DFT results

rev-vdW-DF2//r2SCAN+rVV10 run on hydroxylated monoclinic HfO2(-111) with terminal and bridging OH coverages of 2.3 and 2.3 per nm², in which 1.5 OH per nm² have been replaced by Br, reaction OH(surface) + 1/2 Br2(g) → Br(surface) + 1/2 O2(g) + 1/2 H2(g), 1.31 nm² cell (remark: not checked against measurements) finished: mean differential reaction energy over the range from zero to this coverage = 1.44 eV
rev-vdW-DF2//r2SCAN+rVV10 run on Cl-adsorbed Al(110) (θ = 4.4 Cl/nm², initially adsorbate-free surface), reaction 1/2 Cl2(g) → Cl(surface), 0.90 nm² cell (remark: r2SCAN+rVV10 missed its lab check) finished: mean differential reaction energy over the range from zero to this coverage = -2.31 eV, coverage-averaged reaction energy, 2.2 nm⁻² → this coverage = -2.26 eV